Simulation summary

Formula & Space group & Case & Theory & Result \\
\hline
Ba$_2$CaBi$_2$ & Cmc2$_1$ & n-type conduction & HSE06+SOC & thermoelectric power at 900 K and a carrier density of 1e+18 cm⁻³ -530 μV K⁻¹; thermoelectric power at 900 K and a carrier density of 1e+19 cm⁻³ -353 μV K⁻¹; thermoelectric power at 900 K and a carrier density of 1e+20 cm⁻³ -179 μV K⁻¹; thermoelectric power at 900 K and a carrier density of 1e+21 cm⁻³ -80 μV K⁻¹ \\
CaV$_2$O$_6$ & C2/c & 300 K & r2SCAN & lattice contribution to the thermal conductivity 2.8 W/(m·K); isotopically pure lattice thermal conductivity 2.8 W/(m·K); lattice thermal conductivity including grain-boundary scattering (100 nm grains) 2.5 W/(m·K); thermal diffusivity of the lattice 1.5 mm²/s; anharmonic phonon line width in % of frequency (heat-capacity-weighted average) 2.7 \\